DFT results

| compound | space group | system | functional | remark | result |
|---|---|---|---|---|---|
| clean (100)-oriented MgO surface | - | surface O atom (bonded to 4 Mg, and to Al of the adsorbate; 0.3 Å above the adsorbate-free surface's top heavy atom) beside intact adsorbed AlMe2Cl, coverage 0.71 per nm² | PBEsol ΔSCF on r²SCAN+rVV10 geometries | its lab check passed, but had no case like this | O 1s binding energy (referenced to the vacuum level of the adsorbate-free surface, calibrated to one measured line) 535.00 eV; O 1s relative binding energy (substrate line set to zero) 0.96 eV |
| layer-ordered wurtzite AlN with In on 25% of cation sites, all in every second (0001) cation layer | - | stress-free, Al36In12N48 cell, single domain | DFT-LDA | not checked against measurements | piezoelectric constant e33 1.26 C/m2; piezoelectric constant e31 -0.59 C/m2; piezoelectric constant e15 -0.42 C/m2; e31,eff of a substrate-clamped thin film -0.98 C/m2 |
| short-circuited capacitor of tetragonal P4mm KNbO₃(001) with Ir-terminated IrAl(001) electrodes | - | 17 cation planes thick, ending in KO, CsCl-type IrAl strained to fit the film, abrupt single-domain model | spin-polarized r²SCAN+rVV10 on geometries relaxed without spin | the same calculation in r2SCAN+rVV10 missed its lab check; the electrode is strained by up to 6.1%; sensitive to the k-mesh; carriers spilled into the film in r2SCAN+rVV10, so barriers and fields reflect a pinned band edge, not the interface; includes any change in the interface's bonding | ferroelectric modulation of the electron barrier height (polarisation away from minus towards the electrode) 0.80 eV |
| InGaZnO4 | P2/m | Sn on Ga's site next to interstitial O, Ga and Zn ordered in rows, charge 0, spin 1/2, about C1 symmetry, nucleus: Zn with 5 O at 1.94 to 2.14 Å, 2.14 Å from the atom with the most spin, mean of 2 alike | DD-PBE0 on HSE06 geometries | this charge is never the stable one | site spin magnetisation (Voronoi-cell integration) -0.005 electrons |
| SiN(CH₃)₂(ads) → N(CH₃)₂(ads) + Si(ads) on Si-terminated CoSi₂(111) | - | - | rev-vdW-DF2 | this method missed its lab check; the saddle has no imaginary mode on a rigid slab | activation energy (Ea) relative to the adsorbed reactant state 0.44 eV |
| bare Ru(0001) surface | - | reaction Ru(tmm)(CO)3 → Ru(tmm)(CO)2* + CO* (Ru(tmm)(CO)3 = tricarbonyl(trimethylenemethane)ruthenium) at a full inhibitor layer of butanal (bound by butanal → C4H7O* + ½ H2; 3.8 per nm²), less one molecule per cell,, 1.57 nm² cell, gas at 10 Pa | transition-state theory on r²SCAN+rVV10 | not checked against measurements; from a constrained structure, not a true saddle; the inhibitors move aside, over an unknown barrier; the top may be a constrained point on the way into the layer; with estimated vibrations | log10 of the prefactor of the reaction from the adsorbed state in s⁻¹ at 250 °C 12.8; log10 of the rate constant from the adsorbed state in s⁻¹ at 250 °C 7.8 |
| wurtzite AlN with O on 12.5% of the anion sites and compensating vacancies on 4.17% of the cation sites | - | stress-free, Al46N42O6 cell | r²SCAN+rVV10 | - | volume/cation 20.66 Å3; unit-cell c/a ratio 1.596; average internal structural parameter u 0.3834 |
| clean (100)-oriented TiN surface | - | surface Ti atom (bonded to 5 N, and to N of the adsorbate; 0.2 Å above the adsorbate-free surface's top heavy atom) beside the adsorbed product of the step SiMe3(NMe2) → SiMe3* + NMe2*, coverage 0.86 per nm² | PBEsol ΔSCF on r²SCAN+rVV10 geometries | its lab check passed, but had no case like this; its calibration, in a metal, may not carry over; the product may have lower forms | Ti 2p3/2 core-electron binding energy (CEBE) from EF on a scale anchored to one measured line 455.11 eV |